First-principles data

compound, case, functional, remark, shortest Ti-O bond distance [angstrom], largest bonded Ti–O distance [angstrom], distance from surface Ti to the bonded F atom of the adsorbate [angstrom]
"chlorinated rutile TiO2(110), with 2.6 terminal Cl and 2.6 bridging Cl per nm²", "surface Ti atom (bonded to 5 O, and to F of the adsorbate; 2.2 Å below the adsorbate-free surface's top heavy atom) beside reacted F2 (split into 2 × F (on Ti)), coverage 0.87 per nm²", r2SCAN+rVV10, other products may be lower, 1.96, 2.22, 1.76